Simulation summary

formula & symmetry & case & method & result & experimental value \\
\hline
Au3Cd & I4/mmm & -2% uniaxial strain along [110] & DFT-LDA & DOS within ~0.2 eV of E$_{F}$ 0.300 states/eV per atom; average Fermi velocity 12.57 10⁵ m/s; energy relative to the unstrained structure 2.725 meV/atom; applied uniaxial stress (σ > 0 for tension) -1.887 GPa & - \\
Hf2CN4 & P-3m1 & +2% biaxial strain in the (0001) plane & PET-OMat-S+D3(BJ) (machine-learned potential) & mean atomic volume 12.5 Å^3/atom & - \\
Mn3Fe2Co2 & R3m & - & HSE & DOS within ~0.2 eV of E$_{F}$ 0.899 states/eV per atom & - \\
MnS2 & P-3m1 & +3.6% biaxial strain in the (0001) plane & rev-vdW-DF2 & lattice parameter along the a axis 3.438 angstrom; length of lattice vector c 5.185 angstrom; theoretical density 3.726 g/cc; average nearest-neighbor distance ⟨d$_{NN}$⟩ 2.351 angstrom; minimum first-shell coordination distance d$_{min}$ of S 2.351 angstrom; longest S bond length in the first coordination shell 2.351 angstrom & unstrained MnS2 (hauerite, Pa-3): density = 3.5 g/cm³ \\